Simulation summary

In4 Mg1 Rh1 (space group No. 140) / r2SCAN+rVV10 / cell volume per atom 21.3 A^3/atom
Pt1 S2 Y4 (space group No. 63) / r²SCAN / E_f -1.72 eV/atom
Pt2 Ta1(001) surface (space group No. 63) / BEEF-vdW, on RPBE's structures / E_ads(O) from BEEF-vdW -1.18 eV
Fe4 Ni3(013) surface (space group No. 2) / r2SCAN+rVV10 / work function 5.00 eV
Be1 Hg3 S4 (space group No. 121) / r2SCAN+rVV10 / D_calc 6.94 g/cc / energy relative to competing phases 53 meV/atom / cohesive energy E_c 2.72 eV/atom
Mg4Mn5Te3O18 (space group C2/c), (20-1) surface / r2SCAN+U / surface formation energy 1.10 J/m2
rocksalt PbTe (space group No. 225) / HSE / theoretical minimum vertical gap between the valence and conduction bands 1.19 eV / theoretical energy gap including spin-orbit interaction 0.23 eV / D_calc 8.01 g/cc / energy relative to competing phases -272 meV/atom [measured: smallest direct gap = 0.32 eV (rocksalt, 300 K, direct), band gap = 0.29 eV (NaCl type, at L), density = 8.164 g/cm³ (cubic, 298 K)]
Nb2Se2S (space group P21/m) / r2SCAN+rVV10 / D_calc 6.38 g/cc / energy relative to competing phases 32 meV/atom / cohesive energy E_c 5.50 eV/atom / density of states at the Fermi level 0.36 per eV per atom
Ag2 B1 Ga1 S4 (space group No. 82) / r2SCANh / magnetization M 0.00 μB per atom
O10 Sn2 Ti3 (space group No. 35) / HSE / theoretical minimum vertical gap between the valence and conduction bands 3.40 eV / theoretical energy gap including spin-orbit interaction 3.41 eV
N1 Sb1 Zr3(150) surface (space group No. 63) / r²SCAN / work function 3.47 eV
BiCuOTe (space group P4/nmm) / r²SCAN / D_calc 8.84 g/cc / energy relative to competing phases 24 meV/atom / cohesive energy E_c 3.42 eV/atom